[r2SCAN+rVV10] NaPaSe2 (#166): volume = 25.4 Å^3/atom